DFT (r2SCAN) gives grain-boundary Zn in fcc Cu, S11 (332)[11̄0] symmetric tilt boundary (one solute atom per 1.20 nm²) (remark: only its sign was checked against measurements) a Rice-Wang embrittlement energy per solute atom, signed negative for embrittlers and positive for cohesion enhancers, solute at its lowest-energy site on either fracture surface of -0.15 eV and a work of separation with solute minus that without, per area (solute at the most stable site of either fracture surface) of -0.02 J m⁻². RPBE gives Be at the Mo(001)/TiN(001) coincidence interface (one solute atom per 0.79 nm², matched at 8:9 surface cells, rotated by 45°, TiN strained by -0.7% and -0.7%) (remark: the same calculation in r2SCAN missed its lab check; an idealized interface, with no sites tried inside the TiN) a ΔW_sep per solute atom (Rice-Wang), solute on the TiN fracture surface, negative for embrittlement of 3.23 eV.